Simulation summary

| formula | case | functional | remark | energy of the final configuration relative to an isolated uncharged passivated centre and one H$_2$O molecule in vacuum [eV] |
|---|---|---|---|---|
| Ga dangling bond backed by two As atoms and one O atom near the Al$_2$O$_3$ interface with the cation-terminated (001) face of In$_{0.5}$Ga$_{0.5}$As | 0.5 Å into the In0.5Ga0.5As from interface 1, the upper cation-terminated (001) face of In0.5Ga0.5As against Al2O3, total charge 0, reaction: Ga-H + H2O → Ga-OH + H2 | r2SCAN | one path at one site in one model; the products have a lower arrangement; not checked against measurements | -0.39 |
| near-interface Si dangling bond with one Si–Si and two Si–O back bonds in a stack of SiO$_2$ on Si$_{0.75}$Ge$_{0.25}$(110) coherently strained to Si | 1.4 Å into the amorphous SiO2 from interface 1, total charge 0, reaction: Si-F + H2O → Si-OH + HF | r2SCAN | one path at one site in one model; an end point may not be fully relaxed; not checked against measurements | 0.14 |